Simulation summary

crystal; case; theory; remark; areal density of N-N bonds [per nm²]; shortest length of N-N bonds [Å]; mean length of N-N bonds [Å]
a shorted capacitor of polar (Pca21) Hf0.5Zr0.5O2 (001) between O-ended RuO2(100) electrodes; 8 cation planes thick, ordered alloy, rutile RuO2 strained to fit the film, abrupt single-domain model, polarization counted from cubic fluorite, with 1/2 O removed and 1/2 N added for each outermost cation at its top interface, polarized toward the top interface, at the interface that the polarization points toward; r2SCAN+rVV10; "not checked against measurements; an electrode reconstructed; the film became distorted at an interface; the film reconstructed here"; 1.3; 1.20; 1.20